DFT results

Crystal & System & Functional & Remark & Result \\
\hline
bare Si(001) slab with the (2×1) reconstruction & band of the antisymmetric deformation of GeH3 bonded to Ge (2 modes per cell) at the reacting site after the step GeH4(g) → GeH3* + H* (at neighbouring atoms of two dimers in one row (bare Ge and bare Ge)), lateral cell size 2.4 nm² & r²SCAN+rVV10 & not checked against measurements; this method's intensities are noisy on Si and Ge, and weak ones by twofold or more; the product may have lower forms & IR intensity per cell with the field normal to the surface 0.1 km/mol \\
clean (110) facet of W & reaction AlMe3 → C3H8Al* + H* (by C-H scission; AlMe3 = trimethylaluminium) at a full inhibitor layer of butanethiol (bound by BuSH → C4H9* + S* + ½ H2; 2.7 per nm²), lateral cell area: 1.48 nm² & r²SCAN+rVV10 & not checked against measurements; the inhibitors move aside, over an unknown barrier & energy of the transition state with respect to the separated reactants 0.30 eV; activation barrier from the adsorbed state 1.27 eV; shift of the transition-state energy by the inhibitor, inhibited less uninhibited surface, each at its best site 2.12 eV; reaction energy from the separated reactants to the adsorbed products -1.35 eV \\
gas-phase dissociation phenol → C6H5O (SMILES Oc1[c]cccc1) + H & - & ωB97M-V//ωB97X-D3(BJ) & not checked against measurements & bond dissociation energy at 0 K 4.83 eV \\
zinc-blende aluminum arsenide & (O_As–Si_Al) defect complex, charge +1, C3v symmetry, local vibrational mode: the highest of 5, 2-fold degenerate & r2SCAN & - & isotopic shift in harmonic frequency when the defect's ¹⁶O is replaced by ¹⁸O -20.0 cm-1 \\